First-principles data

δ-gallium selenide in P6₃mc, neutral Se vacancy (V_Se) (site 3 of 4), 48-site supercell, μ_Ga at the Ga-rich limit by PBE+D3(BJ) => ΔEf 1.70 eV
Sn₂PbCa in P2/m, neutral Sn vacancy (V_Sn) (site 3 of 4), relative to the pure elements, supercell of 24 atoms by PBE (remark: doubtful) => ΔEf 0.67 eV
WMoSSe3 in P3m1, neutral W vacancy, 24-atom cell, from the pure elements by PET-OMat-S+D3(BJ) (machine-learned potential) => ΔEf 4.46 eV
YCI, neutral I vacancy (V_I) in a sheet, relative to the pure elements, supercell of 24 atoms by SevenNet-l3i5 (machine-learned potential) => ΔEf 1.96 eV
GaAlP₂ in P4̄m2, neutral Ga vacancy (V_Ga), relative to the pure elements, supercell of 32 atoms by SevenNet-0+D3(BJ) (machine-learned potential) => ΔEf 2.88 eV
Pd5CdAs in P4/mmm, neutral Pd vacancy (12-fold site), 28-atom cell, from the pure elements by PBE (remark: doubtful: it includes the strain energy of another functional's geometry) => ΔEf 1.01 eV
Cu₃TeS₃Cl in R3m, neutral Te vacancy (V_Te), relative to the pure elements, supercell of 32 atoms by PET-OMat-S (machine-learned potential) => ΔEf 1.70 eV
Zn₂Cd₄S₃Se₃ in P3m1, neutral Cd vacancy (V_Cd) (site 4 of 4), relative to the pure elements, supercell of 36 atoms by PBE => ΔEf 3.81 eV
Be₄TeSe₃ in P4̄3m, neutral interstitial Se (Seᵢ), relative to the pure elements, supercell of 32 atoms by PET-OMat-S (machine-learned potential) => ΔEf 2.67 eV
WNbS₂Se₂ in P6̄m2, neutral Se vacancy (V_Se), relative to the pure elements, supercell of 24 atoms by SevenNet-0 (machine-learned potential) (remark: doubtful: it includes the strain energy of another functional's geometry) => ΔEf 1.43 eV
spinel MgGa2O4 in Fd-3m, neutral Mg-on-Ga antisite, 28-atom cell, from the pure elements by r2SCAN (remark: doubtful: it includes the strain energy of another functional's geometry) => ΔEf 0.72 eV
Mo₂W₂Te₅SSe₂ in Cm, neutral Te vacancy (V_Te) (site 5 of 5), relative to the pure elements, supercell of 24 atoms by LDA (remark: doubtful: it includes the strain energy of another functional's geometry) => ΔEf 2.64 eV
InCuSSe in Pmm2, neutral In vacancy (V_In), relative to the pure elements, supercell of 32 atoms by PBEsol => ΔEf 2.58 eV
SnGe3 in P3m1, neutral Ge vacancy (site 5 of 6), 32-atom cell, Ge-rich by vdW-DF-cx (remark: doubtful: it includes the strain energy of another functional's geometry) => ΔEf 1.35 eV
potassium iron(II) fluoride in I4/mcm, neutral interstitial O (Oᵢ), relative to the pure elements, supercell of 30 atoms by PBEsol => ΔEf -1.57 eV
GaAl₂InO₆ in R3, neutral Al vacancy (V_Al) (site 2 of 2), relative to the pure elements, supercell of 40 atoms by r2SCAN => ΔEf 12.67 eV
ZnHg₂Te₃ in P1, neutral Zn vacancy (V_Zn) (site 2 of 2), relative to the pure elements, supercell of 24 atoms by PBEsol => ΔEf 1.77 eV
Sn₂GeSi₃N₈ in Pm, neutral interstitial H (Hᵢ), relative to the pure elements, supercell of 28 atoms by PBE => ΔEf 0.44 eV
Cu₄O₃ in I4₁/amd, neutral O vacancy (V_O) (site 1 of 2), 28-site supercell, μ_Cu at the Cu-rich limit by PBEsol (remark: doubtful: it includes the strain energy of another functional's geometry) => ΔEf 1.30 eV
hexagonal SnNi₃, neutral Ni-on-Sn antisite defect (Ni_Sn), 24-site supercell, μ_Ni at the Ni-rich limit by PBE => ΔEf 0.68 eV
O3-type sodium chromite, neutral Cr vacancy (V_Cr), relative to the pure elements, supercell of 28 atoms by LDA (remark: not the ground state; doubtful: it includes the strain energy of another functional's geometry) => ΔEf 2.91 eV
Al3InP4 in P-43m, neutral In-on-Al antisite, 32-atom cell, from the pure elements by r2SCAN (remark: doubtful: it includes the strain energy of another functional's geometry) => ΔEf 0.83 eV
AgSe in F4̄3m, neutral Ag-on-Se antisite defect (Ag_Se), 32-site supercell, μ_Se at the Se-rich limit by r2SCAN => ΔEf 0.37 eV
Sc₂Y₂Si₃ in P6̄m2, neutral Y vacancy (V_Y) (3-fold site), relative to the pure elements, supercell of 28 atoms by PBEsol => ΔEf 3.64 eV
SnMg₂GeO₆ in R3, neutral Mg vacancy (V_Mg) (site 1 of 2), relative to the pure elements, supercell of 40 atoms by RPBE (remark: doubtful: it includes the strain energy of another functional's geometry) => ΔEf 8.18 eV
InBP₂ in P3m1, neutral B-on-P antisite defect (B_P) (3-fold site), relative to the pure elements, supercell of 36 atoms by PET-OMat-S (machine-learned potential) => ΔEf 1.83 eV
Ni₂CaSi₂ in I4/mmm, neutral Ca vacancy (V_Ca), relative to the pure elements, supercell of 25 atoms by SevenNet-0 (machine-learned potential) => ΔEf 2.91 eV
Sn₁₅Os₃O₁₄ in Cm, neutral interstitial Cu (Cuᵢ), relative to the pure elements, supercell of 32 atoms by r2SCAN => ΔEf 2.61 eV
Cu2O in P42/nnm, neutral Cu vacancy, under +0.8% of biaxial strain in the (001) plane, 24-atom cell, Cu-rich by LDA (remark: doubtful: it includes the strain energy of another functional's geometry) => ΔEf 0.73 eV
Mo₂SBr₂ in Cmcm, neutral interstitial Mo (Moᵢ), relative to the pure elements, supercell of 30 atoms by PET-OMat-S (machine-learned potential) (remark: doubtful: it includes the strain energy of another functional's geometry) => ΔEf 3.34 eV
NbTi₇N₈ in C2/m, neutral N vacancy (V_N) (site 4 of 4), relative to the pure elements, supercell of 32 atoms by PBEsol => ΔEf 2.39 eV
Al₂Ga₃InN₆ in P3m1, neutral Ga vacancy (V_Ga) (site 2 of 3), relative to the pure elements, supercell of 36 atoms by PBE => ΔEf 6.91 eV